Computed values

Within HSE06, C on Si's site next to vanadium (V, which isn't a vacancy) on Si's site in 4H-SiC [P63mc] (4H polytype, charge -1, spin 1, on the quasi-cubic site of Si and the quasi-cubic site of Si, about C1 symmetry, nucleus: Si with 4 C at 1.83 to 1.90 Å, 3.13 Å from the atom with the most spin) (remark: the isotropic part lacks core polarization) is found to have a ²⁹Si A-tensor principal component of least magnitude of -17.9 MHz, a ²⁹Si principal hyperfine coupling constant (intermediate in magnitude) of -18.2 MHz and a largest-magnitude principal value of the ²⁹Si hyperfine tensor of -20.7 MHz.
An osmium atom occupying a silicon lattice site (Os$_\text{Si}$) in β-silicon nitride [P6$_3$/m, #176] (charge -1, spin 1/2, about Cs symmetry, nucleus: Si with 4 N at 1.67 to 1.73 Å, 3.15 Å from the atom with the most spin) was studied in HSE06 (remark: the isotropic part lacks core polarization), where its ²⁹Si A-tensor principal component of least magnitude equals -9.91 MHz, its ²⁹Si principal hyperfine coupling constant (intermediate in magnitude) equals -10.4 MHz and its largest-magnitude principal value of the ²⁹Si hyperfine tensor equals -14.4 MHz.